Computed values

compound; symmetry; system; theory; near-Fermi-level density of states (DOS, window half-width ≈ 0.4 eV) [states/eV per atom]
MoTa2; P-3m1; point defect C_i⁰, periodic cell with 36 atoms; DFT-PBEsol; 0.845
ordered Sn0.125Ge0.625Si0.25; P3m1; point defect As_Si (site 3 of 4), x_As = 25%; DFT-r2SCAN; 0.168